{"formula": "spinel MgRh₂O₄", "case": "substitutional zinc on the magnesium site (Zn_Mg), 1/4 substitution", "xc": "MACE-MPA-0 (machine-learned potential)", "ΔE_sub [eV]": 2.42}